With DFT (LDA), we obtain for a 2D form of PbSnSe3 in P3m1 (2 layers) a density of states within about 0.2 eV of the Fermi level of 0.290 states/eV per atom. With HSE06@PBE, we obtain for the HfSnO4(100) surface in Cmmm (13.4 Å film) an ionization energy of 8.71 eV. Calculations on the delta-tungsten mononitride(11-20) surface in P-6m2 (7.1 Å film) with DFT-PBE yield a work function of 4.51 eV. Experiment gives WN (phase not stated) a work function of 5 eV (capacitor top electrode material). With DFT-PBEsol, we obtain for the TaNSe(010) surface in P21/c (8.6 Å film) an ionization energy of 5.94 eV. Calculations on the (11-20) face of greenockite (cadmium sulfide) (8.4 Å film) with DFT-r2SCAN yield an electron affinity of 4.09 eV. In experiments on CdS (P63mc), the electron affinity is 4.5 eV (n-type). With PBE+D3(BJ), we obtain for a Ge-for-Bi substitution in BiAl3O6 in R3 (1 in 4) a net spin moment of the cell of 1 μB and a largest spin moment on one atom of 0.287 μB. With PW91, we obtain for the ordered Mg0.5Zn0.5O(11-20) surface in P3m1 (6.6 Å film) an ionization energy of 5.82 eV. Calculations on the neutral Te vacancy (next to 3 Sb and 3 Sn) in a sheet of SnBiSbTe4 (28-atom cell) with DFT-PBEsol yield an electron affinity of 4.30 eV. Calculations on a sheet of 3R-MoSe2 in R3m (3 layers) with optB88-vdW (remark: doubtful) yield an ionization energy of 5.19 eV. Calculations on a neutral Li interstitial in Hf2ZrTiO8 in Cmm2 (24-atom cell, from the pure elements) with DFT-PBEsol (remark: doubtful: it includes the strain energy of another functional's geometry) yield a defect formation energy of -0.94 eV. Calculations on a 2D form of HfNbSe4 in P2/m (2 layers) with DFT-PBE yield a density of states within about 0.2 eV of the Fermi level of 0.429 states/eV per atom. Calculations on the (11-20) surface of Si2CGe in R3m (8.4 Å film) with DFT-r2SCAN yield a calculated band gap of 0.00 eV. With DFT-PBEsol, we obtain for TaWN2 in P-6 an energy of formation of -0.83 eV/atom. With DFT-PBE, we obtain for the (010) surface of HfZrO4 in Pmmn (7.2 Å film) a mean distance to the nearest neighbour of 2.020 Å, a distance between the film's outermost nuclei of 5.702 Å and a shortest distance between two atoms of 1.993 Å. With DFT (LDA), we obtain for the MnP-type nickel monosilicide(001) surface (11.3 Å film) a work function of 4.72 eV. When NiSi (Pnma) is measured, the work function is 4.82 eV. Calculations on Hf3TiO8 in Immm with DFT (LDA) (remark: doubtful: it includes the strain energy of another functional's geometry) yield an energy of mixing from TiO2 and HfO2 in the P42/mnm structure of 19.72 meV/atom.